Computed values

formula & case & functional & remark & initial-state O 1s binding-energy shift (relative to its element's mean in the defect-free film) [eV] & initial-state O 1s binding-energy shift (relative to the same atom without the defect) [eV] \\
\hline
non-crystalline InGaZnO4 & O atom (bonded to 2 In and 1 Ga; 3.30 Å from the defect) at an O vacancy holding one H (charge -1; as H on metal; the missing O was bonded to 2 Ga and 1 Zn; nearest metals In at 2.0 Å, In at 2.1 Å, In at 2.4 Å, Ga at 2.8 Å and Ga at 3.5 Å) & r2SCAN & not checked against measurements; a learned potential made the glass; it may ionize in a larger cell; metals trap two of the electrons, and in HSE06 such forms are almost never as stable as charge +1; without the cell's charged background, about 0.2 eV higher per unit of positive charge; with the core hole its sign may differ & -0.49 & 0.00 \\